{"formula": "LiZnN(110) covered by Ir(110)", "xc": "r²SCAN+rVV10", "minimum distance across the interface d_min [Å]": 1.96, "dipole-induced potential shift at the interface [eV]": 1.43}